{"compound": "an extra Ga atom in amorphous Ta75Si25", "system": "relaxed from the largest voids, mean over sites", "method": "RPBE on r2SCAN geometries", "remark": "not checked against measurements; a learned potential made the glass", "solution energy (against bulk Ga) [eV]": 0.98}
{"compound": "bare Pd(111) slab", "system": "intact adsorbed acetylacetone (enol), θ = 0.95 nm⁻²", "method": "r2SCAN on r2SCAN+rVV10 geometries", "work function with the adsorbate [eV]": 4.49}
{"compound": "O-vacancy–2F complex near the interface of a Si4O5N2 overlayer on Si(001)", "system": "within non-crystalline Si4O5N2, 4.7 Å from interface no. 1", "method": "HSE06", "remark": "one site in one model; its depth differs with its charge; not checked against measurements", "binding energy (positive if bound) relative to 2 separate atoms of interstitial F 4.7 Å into the amorphous Si4O5N2 (Fermi level at mid-gap of Si) [eV]": 5.52, "binding energy (positive if bound) relative to 2 separate atoms of interstitial F 4.7 Å into the amorphous Si4O5N2 (Fermi level at the CBM of Si) [eV]": 4.40}
{"compound": "Rh(Me-amd)(CO)2 + HF → RhH(Me-amd)F(CO)2 (oxidative addition, gas phase)", "system": "Me-amd: N,N'-dimethylacetamidinate", "method": "ωB97X-D3(BJ)", "activation entropy at 298 K and 1 bar (from separated reactants, singlet path) [J/(mol K)]": -142.0, "zero-point contribution to the activation enthalpy (from separated reactants, singlet path) [kJ/mol]": -1.2}
{"compound": "reconstructed β-Si3N4(0001) without any termination", "system": "one impact of a neutral 15 eV Ar atom, at normal incidence, aim 0.1 Å from the highest Si, passing 0.10 Å from Si 0.6 Å beneath the top and 1.66 Å from N at the top, slab at T = 0 K", "method": "r2SCAN molecular dynamics", "remark": "not checked against measurements; one trajectory, not a mean", "number of the slab's bonds left broken": 0.00}
{"compound": "Ir(hfac)(CO)2* → Ir(hfac)(CO)* + CO* step on an iridium(111) surface precovered with 23.0 boron atoms per nm²", "system": "1.61 nm² cell, hfac: hexafluoroacetylacetonate", "method": "r2SCAN+rVV10//rev-vdW-DF2", "remark": "the same calculation in rev-vdW-DF2 missed its lab check on clean surfaces' barriers; the surface itself rearranges; the layer rearranges into a higher form than its reference, and a lower one may exist; the layer has a lower arrangement that the search missed; the search may have missed a lower arrangement of the layer", "activation barrier from the adsorbed reactant [eV]": 0.94}
{"compound": "hydroxylated m-HfO2(-111) with terminal and bridging OH coverages of 2.3 and 2.3 nm⁻²", "system": "C atom (in C12H30N4W; bonded to N and 3 C; C-N 1.44 Å, C-C 1.53 to 1.54 Å) of reacted W(NtBu)2(NMe2)2 (turned into C12H31N4OW (with OH from the slab, on Hf and O)), θ = 0.57 nm⁻²", "method": "HSE06 ΔSCF on r2SCAN+rVV10 geometries", "remark": "not checked against measurements; other products may be lower", "core-level C 1s binding-energy shift (relative to C bonded to N and 3 C in gaseous W(NtBu)2(NMe2)2) [eV]": 0.35}
{"compound": "amorphous InGaZnO4 surface with OH at an areal density of 6.9 nm⁻²", "system": "N atom (bonded to 2 C and In, and to Ga of the surface; one of 2 alike) of intact adsorbed In(NMe2)3, θ = 0.86 nm⁻²", "method": "r2SCAN+rVV10", "remark": "one small patch, and a learned potential made the glass; the surface is metastable, as it has a lower form", "shortest bond length N-C [Å]": 1.46, "longest bond length N-C [Å]": 1.48, "bond length N-In [Å]": 2.22, "bond length N-Ga (to the surface) [Å]": 2.02, "height above the adsorbate-free surface's top heavy atom [Å]": 0.9}